{"formula": "diamond(100)-(2×1), with one F on each dimer atom", "case": "etch step H(g) → H (on its neighbour C), with the surface's C-C parted (the first reaction of H• near the C-C back bond of (*C)2(*CF)CF), 1.01 nm² cell", "xc": "r2SCAN+rVV10", "length of the C–H bond formed in the reaction, in the product geometry [angstrom]": 1.09}